| formula | case | functional | remark | stable defect charge at EF − EV = 0, with EV that of a-HfO2 [e] | defect charge state with the Fermi level at the conduction band edge of amorphous HfO2 [e] |
|---|---|---|---|---|---|
| V_O defect in the interface region of a-HfO2 on a-SiO2 | 2.0 Å from interface 1 on the amorphous HfO2 side | r2SCAN | one site in one model; shallow levels aren't counted; the defect moves or rebonds away from this site; a lower structure may be missing | 2 | -2 |